Computed values

bare CoSi2(111), ending in a Si-Co-Si trilayer, surface Co atom (bonded to 7 Si, and to Hf of the adsorbate; 0.6 Å below the adsorbate-free surface's top heavy atom; one of 3 alike) beside intact adsorbed Hf(NMe2)4, coverage 0.91 per nm² by r²SCAN on r²SCAN+rVV10 geometries → Bader charge on Co in the ground state -1.14 e, Bader charge on core-ionised Co, counting the hole's positive charge -0.86 e
bare Co(0001), surface Co atom (bonded to 9 Co, and to F and Cl of the adsorbate; 0.2 Å above the adsorbate-free surface's top heavy atom) beside reacted ClF3 (split into Cl (on Co) and 3 × F (on Co)), coverage 1.19 per nm² by r²SCAN on r²SCAN+rVV10 geometries (remark: other products may be lower) → Bader charge on Co in the ground state 0.31 e, Bader charge on core-ionised Co, counting the hole's positive charge 0.15 e, local spin moment m_s(Co) in the ground state 1.96 μB, spin magnetic moment localised on the cobalt site with the core-level vacancy present 0.61 μB